DFT results

We ran r²SCAN+rVV10 on one Ta atom on free-standing monolayer 1H-MoTe2 with one Te vacancy in the upper face (at the transition state for passing through) and found that its z coordinate relative to the sheet's mid-plane is -1.32 Å, its Q$_{B}$(Ta) is 0.95 e, its Hirshfeld spin population of Ta, N↑ − N↓ is 0.05 μ_B, its N↑ − N↓ is 1 μ_B, its d$_{min}$(Ta–Mo) is 2.64 Å and its d$_{min}$(Ta–Te) is 2.65 Å.
When an O atom (bonded to 1 Ga and 2 Zn at 1.80 to 2.03 Å) in amorphous In-Ga-Zn-O (In:Ga:Zn = 1:1:2) (melt-quench model no. 5, without defects) is calculated with r2SCAN meta-GGA (remark: such values missed their lab check; a learned potential made the glass), the ¹⁷O quadrupole coupling C_Q (eQV_zz/h) is 4.65 MHz and the quadrupolar asymmetry parameter η$_{Q}$ is 0.59.